Calculated properties

## BaZnIn3(100) surface (I4mm), film thickness 4.7 Å
r2SCAN results
electronic density of states near the Fermi level (within about 0.2 eV): 0.528 states/eV per atom

## MgTi2Mo(110) surface (P4/mmm), film thickness 9.1 Å
WC results
electronic density of states near the Fermi level (within about 0.2 eV): 1.252 states/eV per atom